- ZrTi<sub>2</sub>Sr<sub>3</sub>O<sub>9</sub> [P4/mmm]: rigid-ion Morse (force field) lowest zone-center optical phonon frequency (negative if imaginary) 87.74 cm-1